1. Ca₂LaRuO₆ in R3̄: PBE largest on-site spin moment 1.559 μB